the reaction SiH3Cl* → SiH2Cl* + H* on Si-terminated tetragonal MoSi2(112) | harmonic transition-state theory on optB88-vdW//rev-vdW-DF2 (remark: the same calculation in rev-vdW-DF2 missed its lab check on barriers) | 200 °C forward rate constant, log10(k/s⁻¹): 7.7 | 300 °C forward rate constant, log10(k/s⁻¹): 8.3 | 400 °C forward rate constant, log10(k/s⁻¹): 8.8 | 300 °C reverse rate constant per site at unit coverages, log10(k/s⁻¹): -0.3 | base-10 logarithm of the reactive sticking coefficient at 300 °C: -3.5
reaction AlCpI* → Al(Cp)* + I* on Al/Ni-terminated NiAl(110) | harmonic transition-state theory on rev-vdW-DF2 (remark: this method missed its lab check on barriers; no saddle was found on the path) | 200 °C forward rate constant, log10(k/s⁻¹): 13.0 | 300 °C forward rate constant, log10(k/s⁻¹): 13.0 | 400 °C forward rate constant, log10(k/s⁻¹): 13.1 | 300 °C reverse rate constant per site at unit coverages, log10(k/s⁻¹): 8.8
RuF* dissociation to Ru* and F* on Ru(0001) at a preadsorbed B coverage of 23.6 nm⁻², 1.02 nm² cell | harmonic transition-state theory on rev-vdW-DF2 (remark: this method missed its lab check on clean surfaces' barriers; the layer has a lower arrangement that the search missed; the search may have missed a lower arrangement of the layer; only an estimate, as no saddle converged) | 200 °C forward rate constant, log10(k/s⁻¹): 12.8 | 300 °C forward rate constant, log10(k/s⁻¹): 12.8 | 400 °C forward rate constant, log10(k/s⁻¹): 12.8
reaction Mo((CH3)3CN)2(CH3NCH2)(N(CH3)2)* → Mo((CH3)3CN)2(N(CH3)2)* + CH3NCH2* on Mo(110) | harmonic transition-state theory on optB88-vdW//rev-vdW-DF2 (remark: the same calculation in rev-vdW-DF2 missed its lab check on barriers; the barrier may be too low, as DFT didn't follow the whole path) | 200 °C forward rate constant, log10(k/s⁻¹): 6.9 | 300 °C forward rate constant, log10(k/s⁻¹): 7.9 | 400 °C forward rate constant, log10(k/s⁻¹): 8.6 | 300 °C reverse rate constant per site at unit coverages, log10(k/s⁻¹): 0.7